Computed values

CrMn2Pd in Fm-3m by PET-OMat-S (machine-learned potential) (remark: without LO-TO splitting) → highest phonon wavenumber at q = 0 (without LO–TO splitting) 186 cm-1
Ga6InAs7 in R3m by PET-OMat-S (machine-learned potential) (remark: without LO-TO splitting) → highest phonon wavenumber at q = 0 (without LO–TO splitting) 259 cm-1
TaCrV8 in C2/m by DFT (PBEsol) (remark: without LO-TO splitting) → highest phonon wavenumber at q = 0 (without LO–TO splitting) 275 cm-1
Al2Cu4Ni in R-3m by SevenNet-0 (machine-learned potential) (remark: without LO-TO splitting) → highest phonon wavenumber at q = 0 (without LO–TO splitting) 360 cm-1
Bi2Au8Sb in C2/m by PET-MAD-S 1.6 (machine-learned potential) (remark: without LO-TO splitting) → highest phonon wavenumber at q = 0 (without LO–TO splitting) 148 cm-1
SnHf4C3 in P63/mmc by PET-OMAD-S (machine-learned potential) (remark: without LO-TO splitting) → highest phonon wavenumber at q = 0 (without LO–TO splitting) 627 cm-1
Pd2ZrGe3 in I4/mmm by PET-OMat-S (machine-learned potential) (remark: without LO-TO splitting) → highest phonon wavenumber at q = 0 (without LO–TO splitting) 292 cm-1
C12H14Ru in P212121, at 1.5 GPa by r2SCAN+D3(BJ) (remark: without LO-TO splitting) → highest phonon wavenumber at q = 0 (without LO–TO splitting) 3216 cm-1
Y3Sc3AsSe5 in Cm by PET-MAD-S 1.6 (machine-learned potential) (remark: without LO-TO splitting) → highest phonon wavenumber at q = 0 (without LO–TO splitting) 246 cm-1
ZnAgPtPd in I4/mmm by PET-OMAD-S (machine-learned potential) (remark: without LO-TO splitting) → highest phonon wavenumber at q = 0 (without LO–TO splitting) 220 cm-1
BiSrF5 in Immm by PET-MAD-S 1.6 (machine-learned potential) (remark: without LO-TO splitting) → highest phonon wavenumber at q = 0 (without LO–TO splitting) 474 cm-1
CrScO4 in I41/amd, I41/amd before relaxation by MACE-MPA-0 (machine-learned potential) (remark: without LO-TO splitting) → highest phonon wavenumber at q = 0 (without LO–TO splitting) 828 cm-1